Calculated properties

r2SCAN+U predicts that CaCu3Co4O12 [Im-3] has an elastic modulus c11 of 380 GPa, an elastic modulus c12 of 131 GPa and an elastic modulus c44 of 115 GPa.
HSE06 gives K2PbVCl8 [P2/m] a maximum absolute local magnetic moment on V (atomic-sphere integration) of 0.95 μB.